First-principles data

| compound | symmetry | system | functional | remark | result |
|---|---|---|---|---|---|
| Ru | P6₃/mmc | freestanding 0.7-nm-thick (10-10)-oriented thin film, 6 atomic layers, both faces Ru-terminated and cut 0.78 Å above the next layer, with 8.7 Cl atoms/nm² adsorbed in an ordered layer on the top face, 300 K, current along [1-210] | RPBE on rescaled r2SCAN geometries | not checked against measurements; functionals differ widely on its moments; the adsorbed atoms are so close that they probably repel and overlap | conductance per unit width in the ballistic limit 12.6 G₀/nm; ballistic Landauer conductance per cross-sectional area G/A 1.37 ×10¹⁵ S/m²; specific ballistic conductance (G/A) divided by its bulk value 0.954; σ/σ_bulk (same constant τ) 0.573; relative contribution of the majority spin channel to the total ballistic conductance 50 %; ballistic conductance ratio G/G_clean (same crystallographic direction) 0.786 |
| Ir | Fm-3m | freestanding 1.11-nm-thick (111)-oriented thin film, 5 atomic layers, with 7.8 N atoms/nm² adsorbed in an ordered layer on the top face, 300 K, current along [10-1] | PBEsol + non-self-consistent spin-orbit coupling on rescaled r2SCAN geometries | not checked against measurements | conductance per unit width in the ballistic limit 18.3 G₀/nm; ballistic Landauer conductance per cross-sectional area G/A 1.28 ×10¹⁵ S/m²; specific ballistic conductance (G/A) divided by its bulk value 0.661; σ/σ_bulk (same constant τ) 0.405; ballistic conductance ratio G/G_clean (same crystallographic direction) 0.723 |
| Mo | Im-3m | freestanding 1.37-nm-thick (111)-oriented thin film, 15 atomic layers, 300 K, current along [10-1] | PBEsol on rescaled r2SCAN geometries | not checked against measurements | conductance per unit width in the ballistic limit 9.24 G₀/nm; ballistic Landauer conductance per cross-sectional area G/A 0.528 ×10¹⁵ S/m²; specific ballistic conductance (G/A) divided by its bulk value 0.428; σ/σ_bulk (same constant τ) 0.144 |
| NiAl | Pm-3m | free-standing 1.82 nm thick (110) film, 9 atomic layers, with 8.6 O atoms/nm² adsorbed in an ordered layer on the top face, 300 K, current along [001] | RPBE on rescaled r2SCAN geometries | not checked against measurements | ballistic conductance per unit width at E − EF = -0.2 eV 18.4 G₀/nm; ballistic conductance per unit width at E − EF = -0.1 eV 19.6 G₀/nm; ballistic conductance per unit width at E − EF = +0.1 eV 18.6 G₀/nm; ballistic conductance per unit width at E − EF = +0.2 eV 18.1 G₀/nm |
| NiSi2 | Fm-3m | free-standing 0.62 nm thick (111) film, 6 atomic layers, both faces Si-terminated and cut 0.78 Å above the next Ni layer, with 8 F atoms/nm² adsorbed in an ordered layer on the top face, 300 K, current along [10-1] | r2SCAN meta-GGA | not checked against measurements | ballistic conductance per unit width at E − EF = -0.2 eV 7.42 G₀/nm; ballistic conductance per unit width at E − EF = -0.1 eV 6.96 G₀/nm; ballistic conductance per unit width at E − EF = +0.1 eV 3.94 G₀/nm; ballistic conductance per unit width at E − EF = +0.2 eV 3.45 G₀/nm |
| CoSi₂ | Fm-3m | freestanding 1.24-nm-thick (100)-oriented thin film, 9 atomic layers, both faces Si-terminated, with 7.1 N atoms/nm² adsorbed in an ordered layer on the top face, 300 K, current along [001] | RPBE on rescaled r2SCAN geometries | not checked against measurements | conductance per unit width in the ballistic limit 9.25 G₀/nm; ballistic Landauer conductance per cross-sectional area G/A 0.571 ×10¹⁵ S/m²; specific ballistic conductance (G/A) divided by its bulk value 0.725; σ/σ_bulk (same constant τ) 0.595; ballistic conductance ratio G/G_clean (same crystallographic direction) 0.623 |
| Cu | Fm-3m | freestanding 0.62-nm-thick (111)-oriented thin film, 3 atomic layers, 300 K, current along [10-1] | PBEsol on rescaled r2SCAN geometries | not checked against measurements | conductance per unit width in the ballistic limit 10.5 G₀/nm; ballistic Landauer conductance per cross-sectional area G/A 1.32 ×10¹⁵ S/m²; specific ballistic conductance (G/A) divided by its bulk value 1.11; σ/σ_bulk (same constant τ) 1.05 |
| Rh | Fm-3m | freestanding 0.44-nm-thick (111)-oriented thin film, 2 atomic layers, 300 K, current along [1-21] | PBEsol + non-self-consistent spin-orbit coupling on rescaled r2SCAN geometries | not checked against measurements; the relaxation wasn't fully converged | ballistic conductance per unit width at E − EF = -0.2 eV 11.5 G₀/nm; ballistic conductance per unit width at E − EF = -0.1 eV 11.8 G₀/nm; ballistic conductance per unit width at E − EF = +0.1 eV 11.3 G₀/nm; ballistic conductance per unit width at E − EF = +0.2 eV 10.9 G₀/nm |
| NbAs | I41md | free-standing 0.59 nm thick (001) film, 4 atomic layers, unlike faces with the top one Nb-terminated, with 8.3 F atoms/nm² adsorbed in an ordered layer on the top face, 300 K, current along the more conductive in-plane <100> axis | r2SCAN meta-GGA | not checked against measurements; magnetic here, unlike the bulk, perhaps spuriously; functionals differ widely on its moments | conductance per unit width in the ballistic limit 2.60 G₀/nm; ballistic Landauer conductance per cross-sectional area G/A 0.342 ×10¹⁵ S/m²; specific ballistic conductance (G/A) divided by its bulk value 6.77; σ/σ_bulk (same constant τ) 5.37; relative contribution of the majority spin channel to the total ballistic conductance 48 %; ballistic conductance ratio G/G_clean (same crystallographic direction) 1.13 |
| CuAl₂ | I4/mcm | freestanding 1.7-nm-thick (100)-oriented thin film, 17 atomic layers, both faces Al-terminated and cut 1.09 Å above the next Al layer, 300 K, current along [010] | r2SCAN meta-GGA | not checked against measurements | ballistic conductance per unit width at E − EF = -0.2 eV 15.7 G₀/nm; ballistic conductance per unit width at E − EF = -0.1 eV 16.1 G₀/nm; ballistic conductance per unit width at E − EF = +0.1 eV 18.1 G₀/nm; ballistic conductance per unit width at E − EF = +0.2 eV 18.0 G₀/nm |